Simulation summary

Q: What does HSE06-D3//r2SCAN+rVV10 give for acetylacetone (enol) adsorbed on Si(100)-(2×1), with one OH and one H on each dimer, and every OH on the same side of the row (coverage 0.85 per nm², reacted: 1 of its O on 1 Si, 1 of its C on 1 Si, inserted into a surface bond, and in the surface 1 Si-Si bond opened) (remark: not checked against measurements; other products may be lower)?
A: The reactive adsorption energy from the gas (negative if exothermic) is -1.25 eV.